Simulation summary

Crystal & Symmetry & expt. & Method & Result \\
\hline
KNb12C6O6 & P-31m & - & r²SCAN & Wulff-averaged surface energy 0.71 J m⁻²; percentage area of the main crystallographic form in the equilibrium habit 71 %; flatness of the minimum-surface-energy crystal shape 5.25; particle elongation (Gibbs–Wulff construction) 1; Wulff shape sphericity Ψ 0.59; energy of formation of a 5 nm nanocrystal -1.311 eV/atom \\
orthorhombic Mn11Ge8 & Pnma & saturation moment per atom 0.029 μB (Mn11Cr8 type, ferromagnetic state above 150 K) & r²SCAN & net magnetization 1.72 Bohr magnetons per atom \\